| compound | symmetry | functional | result | lab value |
|---|---|---|---|---|
| LiBC | R3m, No. 160 | r2SCAN | D_calc 2.06 g/cc; formation energy ΔEcp relative to the most competing phases 50 meV per atom; atomisation energy per atom 5.51 eV atom⁻¹ | - |
| BaMgTe2 | I-42d, No. 122 | r2SCAN+rVV10 | D_calc 4.73 g/cc; atomisation energy per atom 3.72 eV atom⁻¹ | - |
| LiZr3TaN6 | C2, No. 5 | PBEsol | D_calc 6.77 g/cc; formation energy ΔEcp relative to the most competing phases 30 meV per atom | - |
| K11Bi5O12 | Cm, No. 8 | r2SCAN+rVV10 | D_calc 4.67 g/cc; formation energy ΔEcp relative to the most competing phases 36 meV per atom; atomisation energy per atom 3.52 eV atom⁻¹ | - |
| LiMo4N5 | R3m, No. 160 | r2SCAN | D_calc 7.78 g/cc; atomisation energy per atom 5.41 eV atom⁻¹; DOS at EF 0.46 per eV per atom | - |
| Sn4Te3 | R-3m, No. 166 | rev-vdW-DF2 | D_calc 6.52 g/cc; formation energy ΔEcp relative to the most competing phases 100 meV per atom; DOS at EF 0.47 per eV per atom | - |
| DyTcB2 | Pnma, No. 62 | r2SCAN+rVV10 | D_calc 9.36 g/cc; formation energy ΔEcp relative to the most competing phases -41 meV per atom; DOS at EF 0.10 per eV per atom | - |
| GeSi2As | P-3m1, No. 164 | r2SCAN+D4 | D_calc 3.82 g/cc | - |
| CaNd3Te4 | I4/mmm, No. 139 | r2SCAN | D_calc 6.35 g/cc; formation energy ΔEcp relative to the most competing phases 13 meV per atom; DOS at EF 0.42 per eV per atom | - |
| CdZnGe2P4 | I-4 | r2SCAN | D_calc 4.38 g/cc; formation energy ΔEcp relative to the most competing phases 12 meV per atom; atomisation energy per atom 3.20 eV atom⁻¹ | - |
| TaFeAs | F-43m, No. 216 | r2SCAN | D_calc 11.43 g/cc; formation energy ΔEcp relative to the most competing phases 53 meV per atom; atomisation energy per atom 5.53 eV atom⁻¹ | - |
| SbP | Fm-3m, No. 225 | r2SCAN | D_calc 5.76 g/cc; formation energy ΔEcp relative to the most competing phases 162 meV per atom; DOS at EF 0.31 per eV per atom | - |
| GeO2 | P-31m, No. 162 | r2SCAN | D_calc 6.34 g/cc; formation energy ΔEcp relative to the most competing phases 125 meV per atom; atomisation energy per atom 4.88 eV atom⁻¹ | GeO2 (phase not stated): density 4.28 g/cm³; GeO2 (tetragonal, P42/mnm): cohesive energy 4.9919 eV per atom (0 K) |
| ordered Rb0.25K0.75HgSbTe2.5Se0.5 | P1, No. 1 | r2SCAN | D_calc 5.65 g/cc; formation energy ΔEcp relative to the most competing phases 5 meV per atom; atomisation energy per atom 2.30 eV atom⁻¹ | - |
| Cd4SiAs4 | P21 | r2SCAN+rVV10 | D_calc 5.87 g/cc; formation energy ΔEcp relative to the most competing phases 31 meV per atom; atomisation energy per atom 2.62 eV atom⁻¹ | - |
| ordered Hf0.25Zr0.75Cu | P4mm, No. 99 | r2SCAN | D_calc 8.55 g/cc; atomisation energy per atom 5.01 eV atom⁻¹; DOS at EF 0.562 per eV per atom | - |
| BaLa7Y7HfO24 | P1, No. 1 | r2SCAN | D_calc 6.26 g/cc; formation energy ΔEcp relative to the most competing phases 27 meV per atom; atomisation energy per atom 7.06 eV atom⁻¹ | - |
| HgGe5Si2SbAs | Imm2 | r2SCAN | D_calc 5.58 g/cc; formation energy ΔEcp relative to the most competing phases 90 meV per atom; atomisation energy per atom 3.40 eV atom⁻¹; DOS at EF 0.13 per eV per atom | - |
| HoNiZnSi2 | P4/nmm | r2SCAN | D_calc 7.37 g/cc; DOS at EF 0.26 per eV per atom | - |
| AgBSe2 | Pna21, No. 33 | r2SCAN | D_calc 5.93 g/cc; formation energy ΔEcp relative to the most competing phases 71 meV per atom; atomisation energy per atom 3.64 eV atom⁻¹ | - |
| La3NdNi2Ti2O12 | P-1 | r2SCAN | D_calc 6.64 g/cc; formation energy ΔEcp relative to the most competing phases 9 meV per atom | - |
| La3AuIn2 | P-3m1 | r2SCAN | D_calc 7.86 g/cc; formation energy ΔEcp relative to the most competing phases 84 meV per atom; atomisation energy per atom 3.99 eV atom⁻¹; DOS at EF 0.90 per eV per atom | - |
| ordered W0.75Mo0.25AlB | Imm2, No. 44 | r2SCAN | D_calc 9.58 g/cc; formation energy ΔEcp relative to the most competing phases 6 meV per atom; atomisation energy per atom 6.08 eV atom⁻¹; DOS at EF 0.19 per eV per atom | - |
| InIr2S4 | Fd-3m | r2SCAN+rVV10 | D_calc 7.53 g/cc; formation energy ΔEcp relative to the most competing phases 96 meV per atom; atomisation energy per atom 4.76 eV atom⁻¹; DOS at EF 0.29 per eV per atom | - |
| NaTmZnS3 | R3m, No. 160 | r2SCAN+rVV10 | D_calc 4.67 g/cc; formation energy ΔEcp relative to the most competing phases 40 meV per atom | - |
| HgTe7 | P3121 | r2SCAN+rVV10 | D_calc 6.78 g/cc; formation energy ΔEcp relative to the most competing phases 6 meV per atom; atomisation energy per atom 2.29 eV atom⁻¹ | - |
| Sc7TiN8 | Fm-3m, No. 225 | r2SCAN | D_calc 4.46 g/cc; formation energy ΔEcp relative to the most competing phases 1 meV per atom; atomisation energy per atom 6.59 eV atom⁻¹; DOS at EF 0.12 per eV per atom | - |
| ordered Ga0.4Al0.6 | R-3m, No. 166 | revTPSS | D_calc 4.45 g/cc; DOS at EF 0.39 per eV per atom | - |
| AgAlGeSe4 | I-4, No. 82 | r2SCAN | D_calc 4.88 g/cc; formation energy ΔEcp relative to the most competing phases -1 meV per atom; atomisation energy per atom 3.48 eV atom⁻¹ | - |
| CuMnF6 | P-1 | r2SCAN+U | D_calc 4.19 g/cc; formation energy ΔEcp relative to the most competing phases -58 meV per atom | - |
| Sm2VO5 | Pnma, No. 62 | r2SCAN+U | D_calc 6.36 g/cc; formation energy ΔEcp relative to the most competing phases -2 meV per atom | - |
| Ni7Be | Fm-3m, No. 225 | r2SCAN | D_calc 8.53 g/cc; formation energy ΔEcp relative to the most competing phases 45 meV per atom; DOS at EF 0.97 per eV per atom | - |